DFT results

According to MACE-MPA-0 (machine-learned potential), tetragonal Ba5Sb2OSe (space group P4/mmm) (remark: without LO-TO splitting) has an ω_max(Γ) of 191 1/cm. At the SevenNet-l3i5 (machine-learned potential) level, hexagonal Na2Zn2GeSn (space group P-6m2) shows a ΔH_f of -0.1 eV/atom. At the PBEsol+D3 level, tetragonal BaZnGa2Ge (space group I-4m2) shows a DOS within ~0.2 eV of E_F of 0.300 states/eV per atom. At the BLYP level, tetragonal TlAu2PO4 (space group I-42m) shows an electron band mass of 0.52 m₀. At the vdW-DF-cx level, Cs2SnCl6 (space group I4/mmm) (started as P4/mnc) (remark: doubtful: it includes the strain energy of another functional's geometry) shows a total energy with respect to the Fm-3m structure of 0.01 meV per atom. At the DD-r2SCANH level, tetragonal Rb5RhTeO2 (space group P4/mmm) (using the Rb5RhSeO2 cell parameters) shows a maximum site-projected spin moment of 1.507 μ_B. At the PBEsol level, Ba2TlO3F (space group P4/nmm) shows a ΔH_f of -2.2 eV/atom. According to BLYP, tetragonal Cs2KMoBrCl5 (space group I4mm) has a maximum site-projected spin moment of 2.475 μ_B. According to PBEsol+DMFT, MnRu4Pb3 (space group I4/mmm) (-0.8% biaxial strain in the (001) plane) has a largest screened d-shell local moment in the paramagnetic phase of 3.855 μ_B and a largest equal-time local magnetic moment of any d shell of 3.977 μ_B. According to r²SCAN, Ge3Si2C (space group Cm) (+1% biaxial strain in the (001) plane) has a lattice parameter a of 12.40 Å, a cell length b of 3.664 Å, a c of 5.206 Å, a density ρ of 4.443 g/cm³, a mean NN distance of 2.147 Å and a smallest first-neighbour distance of carbon of 2.021 Å. At the PBEsol level, hexagonal SmAgPb (space group P63mc) (shear strain of +2.25% between the [1-100] and [0001] directions) (remark: doubtful) shows a DOS within ~0.2 eV of E_F of 3.401 states/eV per atom. At the HSEsol level, orthorhombic W2Ru5Ni (space group Amm2) (+2% (001) biaxial strain) shows a theoretical E_g of 0.0 eV.